bare monoclinic HfO2(-111), surface O atom (bonded to 2 Hf, and to Zr of the adsorbate; 0.1 Å above the adsorbate-free surface's top heavy atom) beside the adsorbed product of the step ZrCl4 → ZrCl3* + Cl*, coverage 0.76 per nm² / HSE06 ΔSCF on r²SCAN+rVV10 geometries (remark: its lab check passed, but had no case like this; the product may have lower forms) / binding energy E<sub>b</sub> of the oxygen 1s level with respect to the vacuum level of the surface without adsorbates (calibrated to one measured line) 535.76 eV / O 1s BE shift from the substrate signal 0.27 eV